Q: What does optB86b-vdW give for W5Mn [Cmmm] (magnetic ordering: ferromagnetic)?
A: The calculated energy gap is 0.00 eV.